HF/TFA (120 °C, 20000 Pa)
functional: B3LYP-D3(BJ) saddle energies with OrbMol vibrations in Eyring rates
remark: the pressure is the additive's, beside 1,000 Pa of HF
share of the nitride etch rate (ER) from the helper molecule: 1
common logarithm of the nitride etching rate in nanometres per minute: 0.60
common logarithm of the selectivity for the nitride: 8.89